Calculated properties

[HSE06 + one-dimensional multiphonon theory] monoclinic hafnium(IV) oxide [P21/c, monoclinic], substitutional manganese impurity at the hafnium site (Mn(Hf)), N↑ − N↓ equivalent to 3 μB at q = 0 and 4 μB at q = -1 (remark: the host also self-traps holes; other routes probably dominate; depends on where the coupling is taken; such values missed their lab check badly, and real capture can be far faster): direct multiphonon-emission cross section for valence-band hole capture at room temperature, q = -1 = 3.4e-16 cm², direct multiphonon-emission cross section for valence-band hole capture at 150 K, q = -1 = 3.5e-16 cm², direct multiphonon-emission cross section for valence-band hole capture at 450 K, q = -1 = 4.3e-16 cm², hole capture coefficient Cp at room temperature by direct multiphonon capture, initial charge state -1 = 2.3e-09 cm³/s, Ea(σp) near 300 K, q = -1 before capture = 0.01 eV
[DD-r2SCAN + one-dimensional multiphonon theory with HSE06 coupling] 4H-carborundum, iron interstitial (Fe(i)), total spin moment of 3 μB in the +1 charge state and 2 μB in the 0 charge state, with a metastable structure in the 0 charge state (remark: other routes probably dominate; depends on where the coupling is taken; such values missed their lab check badly, and real capture can be far faster): direct multiphonon-emission cross section for conduction-band electron capture at room temperature, q = +1 = 2.8e-20 cm²
[HSE06 + one-dimensional multiphonon theory] β-trisilicon tetranitride [P63/m, hexagonal], substitutional rhodium impurity at the silicon site (Rh(Si)), total spin moment of 3 μB in the -2 charge state and 2 μB in the -3 charge state, with a metastable structure in the -3 charge state (remark: one charge is never the lowest (negative U); from an extrapolated curve; the repulsion is overstated; such values missed their lab check badly, and real capture can be far faster): direct multiphonon-emission cross section for conduction-band electron capture at room temperature, q = -2 = 5.8e-21 cm², direct multiphonon-emission cross section for conduction-band electron capture at 150 K, q = -2 = 1.8e-22 cm², direct multiphonon-emission cross section for conduction-band electron capture at 450 K, q = -2 = 2.9e-20 cm², electron capture coefficient Cn at room temperature by direct multiphonon capture, initial charge state -2 = 8e-14 cm³/s, local Arrhenius activation energy of the electron-capture cross-section σn at about 300 K, trap charge -2 before capture = 0.11 eV
[DD-r2SCAN + one-dimensional multiphonon theory with HSE06 coupling] GaN (gallium mononitride), molybdenum interstitial (Mo(i)), N↑ − N↓ equivalent to 2 μB at q = +2 and 1 μB at q = +1 (remark: from an extrapolated curve; near or past the s-wave limit, so it only shows fast capture; such values missed their lab check badly, and real capture can be far faster): direct multiphonon-emission cross section for conduction-band electron capture at room temperature, q = +2 = 1.2e-13 cm²
[HSE06 + one-dimensional multiphonon theory] Si (elemental silicon), substitutional rhodium (Rh(Si)), N↑ − N↓ equivalent to 1 μB at q = 0 and 0 μB at q = -1 (remark: from an extrapolated curve; such values missed their lab check badly, and real capture can be far faster): direct multiphonon-emission cross section for conduction-band electron capture at room temperature, q = 0 = 2.3e-15 cm², direct multiphonon-emission cross section for conduction-band electron capture at 150 K, q = 0 = 3.4e-15 cm², direct multiphonon-emission cross section for conduction-band electron capture at 450 K, q = 0 = 1.7e-15 cm², electron capture coefficient Cn at room temperature by direct multiphonon capture, initial charge state 0 = 4.8e-08 cm³/s, local Arrhenius activation energy of the electron-capture cross-section σn at about 300 K, trap charge 0 before capture = -0.02 eV
[HISS + one-dimensional multiphonon theory with HSE06 coupling] InGaZnO4 [P2/m], Mn on Ga's site, with its cations ordered, net spin 2 μB at charge +2 and 3 μB at charge +1 (remark: such values missed their lab check badly, and real capture can be far faster): direct multiphonon-emission cross section for valence-band hole capture at room temperature, q = +1 = 3.2e-21 cm²